We ran DFT (r2SCAN) on the 193Ir Mössbauer parameters of Ir₃NiRh₃ (P6₃/m) and found that its quadrupole splitting (QS) at the Ir site is -0.12 mm/s, its Vzz at the Ir nucleus is -0.75 ×10²¹ V/m² and its ηQ(Ir) is 0.47.
We ran r²SCAN+rVV10 on Cd₂Hg₂MgSe₅ (I-4m2) and found that its magnitude of the Hg quadrupole coupling constant is 15.4 MHz, its highest Hg NQR frequency is 7.71 MHz and its ηQ(Cd) is 0.66.
We ran r²SCAN with HSE06 band edges on substitutional vanadium on the Sm site in O₂RbSm (R-3m) (remark: further charges may be stable) and found that its zero-phonon line energy E_ZPL for capture of a hole by the defect with charge +1 is 2.69 eV, its Franck–Condon shift for hole capture at charge +1 is 1.09 eV, its average vibrational quantum for hole capture by a center of charge +1 is 61 meV, its lower bound on the Huang–Rhys factor S for hole capture in charge state +1 is 17.9, its classical barrier height Eb for nonradiative h⁺ capture at q = +1 is 0.59 eV and its peak photon energy emitted if hole capture by the +1 charge state is radiative is 1.60 eV.
When interstitial Ca (Caᵢ) in calcium scandium oxide (Cmcm) (optimal growth conditions for forming the defect) is calculated with r²SCAN with HSE06 band edges (remark: further charges may be stable), the formation energy E_f of the defect with charge +1 for a Fermi level at the top of the valence band is 0.63 eV.